{"formula": "LaNaOTe", "sg": "P4/nmm, tetragonal", "xc": "SevenNet-l3i5 (machine-learned potential)", "K0 [GPa]": 48}